DFT results

Formula & Space group & System & Functional & Remark & Result \\
\hline
RbAgH2I4 & I222 & - & MACE-MPA-0 (machine-learned potential) & without LO-TO splitting & ω_max(Γ) 932 cm⁻¹ \\
Er3InO & Pm-3m & on the lattice of Sc3InO & mBEEF & - & DOS within ~0.2 eV of EF 1.297 states/eV per atom; spin polarisation near the Fermi level -78.17 %; maximum site-projected spin moment 2.373 μ_B \\
InGeSb & #186 & - & rSCAN & - & DOS within ~0.2 eV of EF 0.400 states/eV per atom \\
YSc2GaN & #123 & - & HSE06 & - & DOS within ~0.2 eV of EF 0.378 states/eV per atom \\
Ba4P2S & #64 & - & HISS+SOC & - & average electron effective mass 0.27 m₀ \\
HfSe & #129 & - & r2SCAN+D3(BJ) & - & cell parameter a 3.548 Å; c-axis length 6.206 Å; ρ 10.95 g/cm^3; mean distance to the closest neighbouring atom 2.709 Å; average distance d_avg from Se to the 5 nearest atoms 2.758 Å \\
Ga4As3Sb & #38 & - & PBEsol & without LO-TO splitting & ω_max(Γ) 257 cm⁻¹ \\
TaW3 & P2/m & - & PBEsol+SOC & - & DOS within ~0.2 eV of EF 0.337 states/eV per atom; Fermi-surface average of vF 7.378 10⁵ m/s \\
BeCuGaSe3 & Cm & - & PET-OMAD-S (machine-learned potential) & - & bulk modulus B 69 GPa \\
Ba3RaPd2O6 & #5 & - & HSE06 & - & average electron effective mass 0.43 m₀ \\
AgPbAlTe3 & #8 & on the lattice of AgCdAlTe3 & PBEsol & without LO-TO splitting & ω_max(Γ) 356 cm⁻¹ \\
In2Ga2AlP5 & #119 & - & GFN1-xTB (tight binding) & - & C44 40.26 GPa; Poisson's ratio (Hill) 0.303; Vickers hardness predicted by an empirical model 4.912 GPa; polycrystalline longitudinal elastic wave velocity vl 5.430 km s⁻¹; polycrystalline shear wave velocity 2.887 km s⁻¹; Debye temperature from elastic wave velocities 335.6 K \\
ZnHg3Se4 & #121 & on the lattice of CdHg3Se4 & TASK & - & calculated energy gap 0.35 eV \\
ZnGePAs & #9 & - & HSE06 & - & enthalpy of formation -0.26 eV/atom \\
BaSeWO6 & P3 & - & LDA & - & average electron effective mass 2.86 m₀ \\
Ta3NbW4 & #65 & - & optB88-vdW & doubtful: it includes the strain energy of another functional's geometry & enthalpy of formation -0.08 eV/atom \\
Mg2Hg2SSeTe2 & #35 & - & r2SCAN & - & calculated energy gap 0.82 eV \\
BiGaSeTe2 & R-3m & - & r2SCAN+rVV10 & - & ρ 6.949 g/cm^3; mean distance to the closest neighbouring atom 2.871 Å; cell parameter a 4.108 Å; c-axis length 60.13 Å; average nearest-neighbor distance at the 6-coordinate Ga site 2.810 Å \\
NbHfAl & Imma & - & r2SCAN & - & DOS within ~0.2 eV of EF 0.880 states/eV per atom \\
BaC2 & C2/c & on the lattice of SrC2 & sX-LDA & - & calculated energy gap 2.06 eV \\
CuCl3 & #12 & -3.6% uniaxial strain along [001], other dimensions held & PBEsol+D3(BJ) & - & net spin moment 0.00 μB per atom \\
TaNi2Sn & Fm-3m & - & LDA & - & DOS within ~0.2 eV of EF 0.472 states/eV per atom; Fermi-surface average of vF 4.675 10⁵ m/s; shear modulus (VRH average) 50.37 GPa; VRH Young's modulus 140.2 GPa; C11 242.3 GPa; C12 201.6 GPa \\
RuZn3 & Pmmm & - & PBEsol & - & minimum optical phonon frequency ω_min at the Γ point (imaginary modes negative) 75.71 cm⁻¹ \\
VN2F4 & #2 & - & vdW-DF2 & without LO-TO splitting & ω_max(Γ) 2415 cm⁻¹ \\